DFT results

PBEsol run on C15 TaCo2 (Fd-3m), Al substituting for Co, 1 in 16 finished: energy of substitution = -0.7 eV
WC run on KRuO3 (P21/c) (remark: doubtful: the k-mesh, or the interpolation on it, may be too coarse) finished: magnetization M = 0.1 μB per atom
vdW-DF run on barium copper oxide Ba2CuO3 (Immm), Br at the O position (Br(O)) (next to 2 Cu), 1/15 substitution (remark: doubtful: it includes the strain energy of another functional's geometry) finished: energy of substitution = 2.6 eV
HSE06 run on Au (Im-3m), Ca substituting for Au, 1 in 32 finished: density of electronic states g(E) within roughly 0.4 eV on either side of the Fermi level = 0.233 states/eV per atom
PBEsol run on scandium indium aluminum nitride ScIn2AlN4 (R3m) finished: frequency of the lowest Γ-point optical mode (negative values denote imaginary frequencies) = 103.3 1/cm
HSE06 run on Al7P3As4 (R3m), Si at the Al position (Si(Al)) (site 2 of 7), 1/21 substitution finished: calculated largest spacing between adjacent energy levels near the Fermi level = 1.740 eV, calculated electronic gap between occupied and empty levels = 0.000 eV
SevenNet-0 (machine-learned potential) run on YRh2Pt (C2/m), Ag substituting for Pt (site 1 of 2), 1 in 9 finished: energy of substitution = 1.5 eV
r2SCAN+D3(BJ)-ATM run on SrRh2Zn2 intermetallic (I4/mmm), (100) facet, 8.5 Å thick finished: work function φ = 3.7 eV
HSE06 run on Mg2Pb5S5Se2 (Cm), neutral Se on the Pb site (Se(Pb)) (site 5 of 5), 42 atoms per supercell, pure elements as reference (remark: doubtful: it includes the strain energy of another functional's geometry) finished: energy of formation = 2.2 eV
SevenNet-0 (machine-learned potential) run on TiSb3P (Pm) finished: mean atomic volume = 24 A^3/atom
PET-OMat-S (machine-learned potential) run on Cd2Hg2Te3S (P1) finished: alloy formation enthalpy from the I-42d parent compounds CdHgS2 and CdHgTe2 = 11.74 meV per atom
r2SCAN run on NbCrPt14 intermetallic (P-1) (remark: doubtful) finished: alloy formation enthalpy from the C2/m parent compounds NbPt7 and CrPt7 = -0.808 meV per atom
r2SCAN run on AgCd (Pm-3m), (110) surface, 14.1 Å film finished: calculated band gap = 0.0 eV; vs expt.: bulk AgCd (Pm-3m): band gap = 0 eV (metallic, no gap)
r2SCAN+rVV10 run on Ti4FeRh (P4/mmm), (110) surface, 8.5 Å film finished: density of electronic states g(E) within roughly 0.2 eV on either side of the Fermi level = 0.982 states/eV per atom
PBEsol run on iridium aluminum oxide IrAlO4 (Cmmm) finished: mean atomic volume = 10 A^3/atom
HSE06 run on VGe2 (P6222), (11-20) surface, 8.7 Å film (remark: doubtful: it includes the strain energy of another functional's geometry) finished: specific surface energy = 1.3 J/m2
HSE06 run on Cd5InHg2Zn4S12 (P3m1), intermediate pair configuration (remark: doubtful: it includes the strain energy of another functional's geometry) finished: pair interaction energy (negative = attractive) = 0.250 eV
optB88-vdW run on LaSbO4 (lanthanum orthoantimonate) (C2/c), (001) facet, 6.1 Å thick finished: EA = 3.6 eV
HISS run on MgAuCu2 intermetallic (P4/mmm), neutral vacancy on the Au sublattice (V(Au)), 32-atom simulation cell finished: density of electronic states g(E) within roughly 0.4 eV on either side of the Fermi level = 0.228 states/eV per atom
SOGGA11-X run on Cs2PdTeO6 (P-3m1), neutral vacancy on the Cs sublattice (V(Cs)), 30-atom simulation cell finished: calculated electronic gap between occupied and empty levels = 0.000 eV, total spin magnetic moment of the cell = 1 Bohr magnetons, maximum spin magnetic moment on a single atom = 0.184 Bohr magnetons
LDA run on iridium aluminum boride Ir6Al2B, (111)-oriented film, around 9 Å in thickness, indices relative to the ordered structure's axes, outermost Al exchanged for Cd finished: density of electronic states g(E) within roughly 0.2 eV on either side of the Fermi level = 0.800 states/eV per atom
PBEsol+DMFT run on TiCo2Al2 intermetallic (I4/mmm) finished: largest screened d-shell local moment in the paramagnetic phase = 0.564 Bohr magnetons, highest instantaneous on-site magnetic moment of the d electrons = 1.659 Bohr magnetons
HSE06+D3(BJ) run on Zr3Se4Te2 (C2/m), 2D sheet, 2-layer-thick film finished: calculated E_g (direct) = 0.641 eV
r2SCAN run on CaMgGa2 intermetallic (P4/mmm), Al at the Mg position (Al(Mg)), 1/8 substitution finished: density of electronic states g(E) within roughly 0.4 eV on either side of the Fermi level = 0.309 states/eV per atom